Calculated properties

Compound, Case, Functional, Remark, Result
clean Cu(100), "O atom (in ClMoO2; bonded to Mo, and to Cu of the surface) of reacted MoO2Cl2 (split into ClMoO2 (on Cu) and Cl (on Cu)), coverage 0.99 per nm²", r2SCAN ΔSCF on r2SCAN+rVV10 geometries, not checked against measurements; other products may be lower, "O 1s binding energy plus the adsorbate-free surface's work function minus the 1s binding energy of O bonded to Mo in gaseous MoO2Cl2 -3.58 eV; initial-state part of BE(O 1s) + Φ(adsorbate-free surface) − BE(1s of Mo-bonded O in MoO2Cl2 gas) -0.48 eV; final-state term of ΔBE(O 1s) vs. O bonded to Mo in gas-phase MoO2Cl2, after adding the work function Φ of the adsorbate-free surface -3.10 eV"
GaCl3 on the clean bixbyite In2O3(111) surface, "coverage 0.56 per nm², intact", HSE06-D3//r2SCAN+rVV10, "not checked against measurements; counts from the monomer, though the vapour can be largely dimers", ΔE_ads (negative means binding) -2.98 eV
the gas-phase dissociative ionization e⁻ + SnF2(OH) → SnF2⁺ + OH + 2 e⁻, -, ωB97M-V//ωB97X-D3(BJ), not checked against measurements, thermochemical threshold at 0 K 12.62 eV
hydroxylated monoclinic HfO2(001) (bridging OH density 7.6 nm⁻²), "gain peak (mostly the antisymmetric C-H stretch of CH3 bonded to Si) in the infrared difference spectrum (after less before, reacting groups only, field normal to the surface, 20 cm-1 line width) of the step O-H* + SiMe3(NMe2) → O-SiMe3* + HNMe2, 1.1 nm² cell", r2SCAN+rVV10, not checked against measurements; the product may have lower forms, IR intensity gained per cell (single-line equivalent at equal height) 17 km/mol
"dried a-SiO2 with strained, exposed Si atoms and 1.4 free OH groups per nm²", "N atom (in H6NSi2; bonded to 2 Si, and to Si of the surface) of reacted trisilylamine (split into H6NSi2 (on Si) and SiH3 (on O)), coverage 0.69 per nm²", HSE06 ΔSCF on r2SCAN+rVV10 geometries, "its lab check passed, but had no case like this; one small patch, and a learned potential made the glass; the surface is metastable, as it has a lower form; other products may be lower", binding energy E_b of the nitrogen 1s level with respect to the vacuum level of the surface without adsorbates (calibrated to one measured line) 403.63 eV
"bare CoSi2(111), ending in a Si-Co-Si trilayer", "etch step CH3Cl(g) → CH3 (on 1 Si) + Cl (on 1 Si) (CH3Cl breaking its C-Cl bond), 1.10 nm² cell", RPBE//r2SCAN+rVV10, not checked against measurements, "adsorption energy of the reactant in the initial state, negative when bound 0.25 eV; E(product) − E(separated reactants) -1.00 eV"
Ti at the Σ11 [1-10] symmetric tilt grain boundary with (113) boundary plane in fcc Ir, "substituting for Ir, 2.72 solute atoms per nm²", r²SCAN, the solute's site lies off the boundary plane, "min. Ti-Ir interatomic distance, d_min 2.66 Å; Bader charge q_B of the Ti impurity 1.62 e; normal expansion relative to the clean grain boundary 0.01 Å"
the aqueous cleavage of the Si-O bond of Si(OH)3-OAl(OH)2(H2O) (a cluster model of a silicate of Al) by OH⁻, "3 further explicit waters, etchant at 1 mol/L, an alternative to the lowest path found, associative path", ωB97M-V/SMD//B3LYP-D4, "this method missed its lab check; the metal has fewer neighbors than in many solids, so may react far more easily than its film; the metal may hold too few waters; forms with a further bridge, which can be much lower, were left out", Gibbs energy of activation at 25 °C taken as the largest increase from the reactants or any preceding minimum 114.9 kJ mol⁻¹
[IrCl3(H2O)3]⁺ cation in water, "octahedral, doublet", B3LYP-D4/C-PCM with 12 explicit outer waters, -, average first-shell Ir–Cl distance 2.314 Å; mean bond length ⟨Ir–O_w⟩ 2.063 Å; number of solute–H···OH₂ hydrogen bonds to the outer waters 6; total number of HBs accepted from the outer solvating waters 3
amorphous indium gallium zinc oxide with an atomic ratio of In:Ga:Zn = 3:2:1, "In atom (neighbours O at 2.02, 2.10, 2.10 and 2.16 Å; nearest metal In at 3.34 Å; 4.11 Å from the defect) at an O vacancy (charge +1; the missing O was bonded to 3 In and 1 Ga; nearest metals In at 1.6 Å, Ga at 2.0 Å, In at 2.5 Å, In at 2.7 Å and Zn at 3.3 Å)", LAK on r2SCAN geometries, a learned potential made the glass; it may ionize in a larger cell; this form is never the stable one in HSE06, integrated s spin density within the atom's PAW sphere 0.015 electrons; p-projected spin density integrated over the atomic PAW sphere 0.002 electrons; on-site d spin population (PAW sphere) 0.000 electrons
"the aqueous conversion of [MoO2F2(H2O)2] (distorted octahedral, singlet) to [MoO2F2(H2O)] (trigonal bipyramidal, singlet)", balanced by liquid water, r2SCAN-D4/SMD//B3LYP-D4 with no outer waters, not checked against measurements, standard Gibbs energy change at 25 °C 17.0 kJ mol⁻¹
gaseous RhH(SiH3)Cl3, -, PW6B95-D3(BJ)//ωB97X-D3(BJ), "a ground state's spin is unsure; a species has a lower, rearranged form", relative energy of the triplet state (singlet taken as zero) 16.0 kJ mol⁻¹
Cu interstitial in a-GeSe, "charge -1, Fermi level at mid-gap, mean over cells' lowest sites", HSE06 on r2SCAN geometries, not checked against measurements; a learned potential made the glass, dissolution energy with respect to a free Cu atom -3.16 eV
an O vacancy in amorphous InGaZnO4 of low density (4.75 g/cm³), 168-atom sample no. 5, r²SCAN, a learned potential made the glass; not checked against measurements; corrected for the glass's own relaxation, "long-range migration barrier from the lowest-energy site, charge state +2 1.26 eV"
Hf(NMe2)4 adsorbed on β-Si3N4(0001) with 6.0 OH and 6.0 NH per nm², "coverage 0.67 per nm², intact", r2SCAN+rVV10, "the surface is metastable, as it has a lower form; at best metastable, as a reacted form is lower in r2SCAN+rVV10", "Bader charge on the adsorbate (net, positive for electron loss) 0.14 e; adsorption-induced vacuum level shift -1.25 eV"
rhombohedral MoS2, Ta_i defect, r2SCAN+rVV10, -, minimum Ta–S interatomic distance in charge state +3 2.42 Å
Pca2₁ HfO2 with In on 12.5% and Ta on 12.5% of the cation sites, "stress-free, one quasi-random Hf24In4Ta4O64 cell, single domain, axis 1 the long one and 3 along the polarization as counted from fluorite", HSE, not checked against measurements, "piezoelectric charge constant d33 -2.2 pm/V; piezoelectric charge constant d31 -9.0 pm/V; piezoelectric charge constant d32 -0.7 pm/V; piezoelectric charge constant d15 -6.1 pm/V; piezoelectric charge constant d24 5.1 pm/V; effective piezoelectric coefficient d33,f of a clamped film along c -4.13 pm/V"
scission of surface-bound CCNH2 into surface-bound CNH2 and a carbon adatom on Co(0001), -, harmonic transition-state theory on optB88-vdW//rev-vdW-DF2, the same calculation in rev-vdW-DF2 missed its lab check on barriers, "log10 of the forward rate coefficient in s⁻¹ at 200 °C 2.7; log10 of the forward rate coefficient in s⁻¹ at 300 °C 4.4; log10 of the forward rate coefficient in s⁻¹ at 400 °C 5.6; log₁₀(k_−1/s⁻¹), reverse step, per site with θ = 1 for each reacting adsorbate, T = 300 °C 5.1"
stepped Mo(321) slab with one Mg-for-Mo substitution in its topmost atomic plane, -, rev-vdW-DF2, -, Mg height above the topmost atoms of the clean surface 0.43 Å; Mg off-centering distance 0.45 Å; closest magnesium–molybdenum contact distance 2.85 Å; Bader net atomic charge Q(Mg) 1.15 e; maximum host-atom displacement Δr_max 0.14 Å
CH3CH2CH adsorbate on Rh(211), -, rev-vdW-DF2, -, minimum bond length from adsorbed-species carbon to surface rhodium 2.03 Å; longest C-H bond length in the adsorbate 1.11 Å; d_max(C-C) within the adsorbate 1.54 Å
the gas-phase dissociative electron attachment e⁻ + WSF3 → WSF2⁻ + F, -, B2GP-PLYP-D3(BJ)//ωB97X-D3(BJ), not checked against measurements, thermochemical threshold at 0 K 3.29 eV
the gas-phase reaction Al(CH3CH(CH2)CH3)2(CH2CHCH2) → Al(CH3CH(CH2)CH3)(CH2CHCH2)(CH3) + CH3CHCH2, -, PBE0-D3(BJ), "the same calculation in ωB97M-V missed its lab check on main-group barriers; a bond opens before this saddle, over an unknown barrier", Eyring activation enthalpy at 298 K (single step) 148.5 kJ mol⁻¹; activation entropy of an individual reaction step at 298 K and 1 bar -5 J/(mol K)
surface step CHCHCO* + O* → CCHCO* + OH* on the (111) face of nickel, -, optB88-vdW//rev-vdW-DF2, the same calculation in rev-vdW-DF2 missed its lab check, reaction barrier referenced to the separately adsorbed reactants 1.40 eV
amorphous In-Ga-Zn oxide (In:Ga:Zn = 2:1:2), metal with a share of the trapped electrons at an O vacancy (charge 0), HSE06 on r2SCAN geometries, such values missed their lab check; a learned potential made the glass; some sites may ionize in a larger cell, "⁷¹Ga nuclear quadrupole coupling constant C_Q (largest absolute value, 11 sites with Ga in that position) 35.5 MHz; 1σ site-to-site scatter of the unsigned ⁷¹Ga quadrupole coupling C_Q (e²qQ/h) for 11 sites where the atom in question is Ga 6.6 MHz; size of the quadrupole coupling C_Q of ⁷¹Ga (mean over the 8 sites where it's bonded to 3 O) 18.4 MHz; size of the quadrupole coupling C_Q of ⁷¹Ga (mean over the 3 sites where it's bonded to 4 O) 23.6 MHz"